| compound | symmetry | case | theory | remark | result |
|---|---|---|---|---|---|
| B2 RuAl | Pm-3m, No. 221 | Cd_{Al} | DFT-PBEsol | not checked against measurements | Ω_rel 5.9 Å3; rate of change of formation energy with (001) in-plane biaxial tensile strain -84 meV/%; strain derivative of the defect formation energy under uniaxial tension along [100] -28 meV/% |
| reaction Si2Cl6* → 2 SiCl3* on Si-terminated NbSi2(10-12) precovered with 3.9 CH3O per nm² | - | A = 1.53 nm² | optB88-vdW//rev-vdW-DF2 | the same calculation in rev-vdW-DF2 missed its lab check on clean surfaces' barriers; the surface itself rearranges; the layer rearranges into a higher form than its reference, and a lower one may exist; an adsorbed state may be short-lived; only an estimate, as no saddle converged | intrinsic activation energy of the surface step, from the adsorbed reactant 0.89 eV |
| gaseous ZrCl2(NEt2) | - | name: dichloro(diethylamido)zirconium | ωB97M-V//ωB97X-D3(BJ) | - | cation relaxation energy (E_rearranged − E_neutral geometry) -0.36 eV; energy of the optimised anion relative to the vertically formed anion -0.09 eV |
| transition state for the gas-phase protolysis reaction TiI4 + HCOOH → Ti(HCOO)I3 + HI | - | S = 0 pathway | ωB97X-D3(BJ) | - | H-I distance (forming bond) 1.68 Å; Mayer bond order (MBO) of the H–I bond being formed 0.81 |